Task: estimate the GGA-PBEsol result for TiCu3Te3Se (R3m).
Answer: density of states within about 0.4 eV of the Fermi level 0.621 states/eV per atom

Task: estimate the HSE06 hybrid DFT result for Sn substituting for Pd (Sn_Pd) in Cr3PdN (R-3m) (1 in every 7 substituted) (remark: not the ground state; doubtful).
Answer: density of states within about 0.4 eV of the Fermi level 0.634 states/eV per atom

Task: estimate the r2SCAN+SOC result for the (11-20) facet of RbAlSbH (R3m) (t_film = 13.1 Å).
Answer: ionization energy 3.77 eV

Task: estimate the r2SCAN meta-GGA result for Zr substituting for Ti (Zr_Ti) in Ti2InN MAX phase (1 in every 16 substituted).
Answer: density of states within about 0.4 eV of the Fermi level 0.507 states/eV per atom

Task: estimate the r2SCAN+rVV10 result for the (110) facet of Mg2NbIr (F-43m) (t_film = 13.5 Å).
Answer: work function 3.95 eV

Q: What does TM give for a neutral H interstitial in CsGaBiH (P3m1) (36-atom cell) (remark: doubtful)?
A: The net spin moment of the cell is 0.250 μB and the largest spin moment on one atom is 0.039 μB.

Q: What does r2SCAN+rVV10 give for Fe substituting for W (Fe_W) (6-fold site) in NbWS3Te (Pmm2) (dopant: Fe, 25%)?
A: The density of states within about 0.4 eV of the Fermi level is 0.350 states/eV per atom.

Task: estimate the GGA-PBEsol result for the (110) facet of Rh3Co7 (Amm2) (t_film = 3.9 Å).
Answer: work function 4.68 eV

Q: What does rVV10 give for an atomically thin sheet of MnS2O6F2 (manganese(II) fluorosulfate) (P-3) (1-layer)?
A: The ionization energy is 6.40 eV.

Q: What does GGA-PBEsol give for Al substituting for Si in LiInSi2O6 (C2/c) (1 in 8)?
A: The lattice constant a is 9.873 Å, the lattice constant b is 9.118 Å, the lattice constant c is 5.455 Å, the mean distance from the doped site to its 4 nearest neighbours is 1.750 Å and the change in volume per atom is 1.380 %.

Task: estimate the r2SCAN+D3(BJ)-ATM result for Te substituting for Se (Te_Se) in ordered Mg0.5Cd0.25Hg0.25Se (I-42m) (1 in every 16 substituted) (remark: doubtful: it includes the strain energy of another functional's geometry).
Answer: substitution energy 0.66 eV

Q: What does PBEsol+DMFT give for the (110) facet of HfMoO4 (I41/amd) (t_film = 5.3 Å)?
A: The calculated band gap is 1.61 eV.

Task: estimate the DSH result for CuSeO4 (C2/c).
Answer: calculated widest gap near the Fermi level 6.463 eV, calculated gap between filled and empty levels 6.463 eV and largest spin moment on one atom 0.883 μB
As measured, CuSeO4 (Pnma) has an ordered moment of 0.9 μB (for Cu, 7.2 K).

Q: What does r2SCAN meta-GGA give for Hg substituting for Al (Hg_Al) in CdAlAsSe (R3m) (1 in every 7 substituted)?
A: The substitution energy is 2.44 eV.

Q: What does GGA-PBEsol give for a neutral La antisite on the Y site (La_Y) in LaYInGa (P4mm) (32 atoms per supercell, pure elements as reference)?
A: The formation energy is 0.28 eV.

Task: estimate the GGA-PBEsol result for the (101) facet of Fe5PtPd4 (P4/mmm) (t_film = 10.6 Å).
Answer: magnetic moment 1.66 μB per atom